VASP (PBE, rigid bands) predicts that the CN–Si5–Br sheet stretched by 2% and charged with 2×10¹³ electrons/cm² has a gate voltage of -1.76 V and a capacitance-equivalent thickness of 1.85 nm.